Simulation summary

According to scalar-relativistic LDA, a free pair of neutral lithium and cobalt atoms (spin treatment: unrestricted, state: lowest found) (remark: unlike r2SCAN's) has a difference between the numbers of majority- and minority-spin electrons at 1 Å of 0.00 and a difference between the numbers of majority- and minority-spin electrons at 1.1 Å of 0.00.

At the scalar-relativistic PBE0 level, a free pair of neutral titanium and xenon atoms (spin treatment: unrestricted, state: lowest found) (remark: unlike r2SCAN's) shows a difference between the numbers of majority- and minority-spin electrons at 0.3 Å of 2, a difference between the numbers of majority- and minority-spin electrons at 0.35 Å of 2, a difference between the numbers of majority- and minority-spin electrons at 1.5 Å of 2 and a difference between the numbers of majority- and minority-spin electrons at 1.8 Å of 2.